| Crystal | Space group | Case | Theory | Remark | Result |
|---|---|---|---|---|---|
| trigonal In2AlP2As | No. 156 | - | DFT (PBE) | - | E_form -0.32 eV atom⁻¹ |
| monoclinic Ta2NbVO10 | No. 6 | -1% biaxial strain in the (100) plane | r2SCAN meta-GGA | - | cell parameter a 3.951 angstrom; cell length b 3.742 angstrom; c-axis length 12.57 angstrom; calculated density 5.947 g/cm³; average nearest-neighbor distance ⟨d_NN⟩ 1.822 angstrom; shortest V–neighbor distance in the first coordination shell 1.599 angstrom |
| cubic InBSF4 | No. 216 | - | PET-MAD-S 1.6 (machine-learned potential) | - | minimum optical phonon frequency ω_min at the Γ point (imaginary modes negative) -74.70 cm⁻¹ |
| tetragonal CsNiFeAs2 | No. 119 | - | PET-OMat-S (machine-learned potential) | - | G_H 21.60 GPa; aggregate Young's modulus Y (VRH) 54.74 GPa; single-crystal elastic constant C11 73.38 GPa; single-crystal elastic constant C12 21.04 GPa; single-crystal elastic constant C13 28.58 GPa; single-crystal elastic constant C33 52.20 GPa |
| tetragonal TaP4 | No. 123 | - | MACE-MPA-0 (machine-learned potential) | - | cell volume per atom 16.8 Å3/atom |
| Ge2STe | Cm | -2.25% biaxial strain in the (100) plane | DFT-LDA | - | cell parameter a 7.198 angstrom; cell length b 3.868 angstrom; c-axis length 6.606 angstrom; calculated density 5.808 g/cm³; average nearest-neighbor distance ⟨d_NN⟩ 2.557 angstrom; shortest Ge–neighbor distance in the first coordination shell 2.473 angstrom |
| monoclinic InGaAl2O6 | No. 8 | -2% uniaxial strain along [100] | DFT (PBEsol) | - | calculated direct gap E_g,dir 2.810 eV |
| rhombohedral ordered Sc0.5In0.5N | No. 166 | +3% biaxial strain in the (10-10) plane | DFT (PBEsol) | without LO-TO splitting | top zone-centre optical mode 557 cm⁻¹ |